Compound	Space group	Case	Functional	Result
WSeS	R3m	carriers: holes	PBEsol, with the gap widened to HSE06's	ion-clamped dielectric constant (E_g increased to the HSE06 value) 11.7; ε_static (E_g widened to the HSE06 value) 11.9
tetragonal tungsten monoboride(105) surface	-	-	r²SCAN	surface energy σ 2.89 J/m²
Ca2Au5Zn5	Pmmm	-	r²SCAN	magnetic moment per atom 0.00 μ_B/atom
vanadium monoxide	P6_3/mmc	-	r²SCAN	largest atom-resolved magnetic moment 1.97 Bohr magnetons; net magnetization 0.00 T; energy of the lowest non-ferromagnetic order relative to the ferromagnetic state -500 meV per magnetic atom
LiYSnTe3	Imm2	-	r2SCAN+rVV10	V/N 30.0 Å^3/atom
Zn2GaAsS2	Cmc2_1	-	r²SCAN	density ρ 4.54 g/cm3; E_hull (compound itself excluded from the hull) 60 meV/atom; atomisation energy per atom 3.17 eV/atom
Mg2NiZnGe2(001) surface	P-4m2	no spin	GGA-PBEsol	E_vac − E_F 3.91 eV
ordered Hf0.75Zr0.25N	P6_3/mmc	-	r2SCAN, from the Fermi surface	mean plasma energy ħω_p 3.95 eV
CaGe5(P2Se6)3	Pc	gap: HSE06, wavelength: 589, thickness: 500	r2SCAN+rVV10	calculated Kane parameter E_p for the transition across the lowest direct bandgap 0.04 eV
BeGa2S4	I-4	carriers: holes	HSE06 with spin-orbit coupling where it matters, averaged at 300 K, over all directions	⟨m_h*⟩ (HSE06) 0.87 m_e
AlTeI	Pbca	-	HSE	calculated E_gap 3.57 eV
hafnium molybdate	R-3m	-	r2SCAN+rVV10	V/N 19.6 Å^3/atom
Sn(NH3)ICl	P-1	-	the Bethe-Salpeter equation (on r2SCAN's bands)	BSE binding energy of the lowest singlet exciton 0.433 eV; singlet–triplet exchange splitting of the lowest exciton 242.9 meV; oscillator strength of the first bright exciton along its strongest polarization direction 25.8 per nm³; total oscillator strength of the lowest bright exciton 8.60 per nm³; E(first non-dark singlet) − E(S_1) 61 meV; first bright exciton energy above S_1 61 meV
Ca2YCu2Si2S	R-3m	-	r²SCAN	density ρ 3.92 g/cm3; E_hull (compound itself excluded from the hull) 8 meV/atom; atomisation energy per atom 4.60 eV/atom; density of states at the Fermi energy 0.17 per eV per atom
Rh3PdIn4	Im-3m	-	r2SCAN+rVV10	V/N 16.5 Å^3/atom
NaBa2SrTi2Ta2O12	P-4m2	start: PBEsol	G0W0 from PBEsol	G_0W_0(PBEsol) QP spectral weight Z at the Fermi energy 0.57; quasiparticle band narrowing at the Fermi energy (G₀W₀ on top of PBEsol) 4 %; G0W0 occupied bandwidth (PBEsol starting point) 0.35 eV
MgTi5O8	F-43m	-	r²SCAN	largest atom-resolved magnetic moment 0.80 Bohr magnetons; net magnetization 0.00 T; energy of the lowest non-ferromagnetic order relative to the ferromagnetic state -197 meV per magnetic atom
SiS2F12	R-3	-	BSE on r2SCAN	sulfur K-edge XANES linear dichroic signal 2.20 Mb; redshift of the first sulfur K-edge peak from the conduction band onset by the Bethe-Salpeter equation 7.5 eV
Ag3Sn3Ge2Sb6	I-43m	-	HSEsol	ΔE_f 0.08 eV/atom
Nb3Mo4(11-26) surface	R-3m	-	r²SCAN	surface energy σ 3.19 J/m²
LiCaMgPTe	P3m1	-	HSE06 with spin-orbit coupling	calculated E_gap 2.34 eV
Mn6Ti5Ge7O30	P-1	-	r2SCAN+U, with HSE06's ε∞	Δn(0) 3.12
sulfur(10-10) surface	P3_221	-	r2SCAN+rVV10	surface energy σ 0.16 J/m²
In6RuSi2O8	Fm-3m	-	r2SCANh	magnetic moment per atom 0.00 μ_B/atom